Simulation summary

- ordered Sc0.6Ga0.4N (I-4m2, No. 119), -3.6% biaxial strain in the (001) plane: DD-r2SCANH calculated band gap 3.12 eV
- SrRh4P3 (P4/mmm): HSE06 (remark: doubtful: it includes the strain energy of another functional's geometry) formation enthalpy -1.08 eV per atom